Simulation summary

Ti(NH)Cl4 adsorbed on the N/Ti termination of TiN(100) by rev-vdW-DF2 → d(N–H) in the adsorbate 1.02 Å